GGA-PBEsol gives randomly placed Cu atoms on Al sites in IrAl in Pm-3m (c = 11.8/100 per lattice site, or 24% relative to Al sites only) a typical distance from Cu to the nearest Cu of 2.95 Å, a typical distance from Cu to the nearest Al of 2.93 Å, a typical distance from Cu to the nearest Ir of 2.56 Å, a typical distance from Al to the nearest Al of 2.97 Å, a typical distance from Al to the nearest Ir of 2.55 Å and a typical distance from Ir to the nearest Ir of 2.96 Å.